First-principles data

Crystal, Symmetry, System, Functional, Remark, Work function φ [eV]
InGaTe2, -, "neutral Te-on-Ga antisite in a sheet, 36-atom cell", GGA-PBEsol, doubtful, 4.54
tantalum chromium aluminum carbide TaCrAlC, -, "(10-10)-oriented film, ca. 8 Å thick, in the ordered crystal's own setting, outermost Al sites occupied by Zr", r²SCAN, doubtful, 4.09
intermetallic Sc4PdNi2Zn(10-10) slab, "R-3m, #166", 6.5 Å thick film, r²SCAN+rVV10, -, 3.49
intermetallic WAg(001) slab, "Cmme, #67", 9.3 Å thick film, OFR2, -, 4.56
intermetallic V3Mo2Cr4(10-10) slab, "P-3m1, #164", 10.8 Å thick film, GGA-PBEsol, -, 4.08
intermetallic MnRhCoGa(110) slab, "F-43m, #216", 6.2 Å thick film, r²SCAN, doubtful, 4.56
SrHg2In2, I4/mmm, "(100) surface, 4.6 Å film", r²SCAN, -, 3.92
scandium niobium boride ScNb2B6, "P6/mmm, #191", "(10-10) facet, 13.9 Å thick film", r²SCAN, -, 4.92
intermetallic MnAu4Ag(101) slab, "P4/mmm, #123", 9.4 Å thick film, r²SCAN, not the ground state, 4.70
Ca2GeP2(100) slab, "Cmc21, #36", 5.7 Å thick film, r²SCAN, -, 3.35
intermetallic Mg4Rh2Ag3(10-10) slab, "P-3m1, #164", 7.7 Å thick film, optB86b-vdW, -, 4.08
intermetallic Mg2Ag3In(010) slab, "Cmmm, #65", 13.9 Å thick film, GGA-PBEsol, -, 4.23
rhodium antimonide RhSb, "Pnma, #62", "(001) facet, 6.3 Å thick film", r²SCAN+SOC, -, 4.66
intermetallic Ca3AgIn2(110) slab, "P4/mmm, #123", 10.5 Å thick film, r²SCAN, -, 3.02
intermetallic TiNbNi2Zn2, -, "(10-10)-oriented film, ~15 Å thick, outermost Ni replaced by Co", r²SCAN, doubtful, 4.69
intermetallic Hf3TaMn4(110) slab, "P4/mmm, #123", 10.9 Å thick film, r²SCAN, doubtful, 4.43
ordered V2Ge0.5Si0.5N(11-20) slab, "P-6m2, #187", 7.3 Å thick film, r²SCAN, -, 4.16
PtIn2, -, "(101) film, about 11 Å thick, with Al for the outermost In", GGA-PBEsol, -, 4.49
lanthanum indium germanide La2InGe, "Amm2, #38", "(010) facet, 9.2 Å thick film", r²SCAN, -, 3.07
intermetallic Sr4Cu2Al3(110) slab, "C2/m, #12", 7.8 Å thick film, BEEF-vdW, -, 2.69
FeAl, Imma, "(110) surface, 9.6 Å film", LDA, -, 4.45
intermetallic Hf5Ru6Sn(001) slab, "Immm, #71", 13.6 Å thick film, r²SCAN, -, 4.45
PdZn5, -, "(010) film, about 12 Å thick, with Cd for the outermost Zn", r²SCAN, -, 3.86
ScPt3Al2, P63/mmc, "(10-10) surface, 3.7 Å film", GGA-PBEsol, -, 4.49
intermetallic Au2Al, -, "(110)-oriented film, ~10 Å thick, outermost Au replaced by Cu", r²SCAN, -, 4.52
intermetallic TiPd2Sn(100) slab, "I4/mmm, #139", 6.4 Å thick film, r²SCAN, -, 4.43
PdNiZnIn, F-43m, "(110) surface, 4.3 Å film", GAM, -, 4.21
half-Heusler PdMgSb(110) slab, -, 19.9 Å thick film, LDA, -, 4.62
AgZn4, C2/m, "(001) surface, 11.0 Å film", GGA-PBEsol, -, 4.25
calcium zinc germanide Ca5Zn4Ge, -, "(110)-oriented film, ca. 10 Å thick, in the ordered crystal's own setting, outermost Ca sites occupied by Li", r²SCAN, -, 3.23
Hf4CoAg, P4/mmm, "(110) surface, 4.5 Å film", GGA-PBEsol, -, 3.85
intermetallic La5Ga2(100) slab, "C2/c, #15", 8.0 Å thick film, HSE, -, 2.54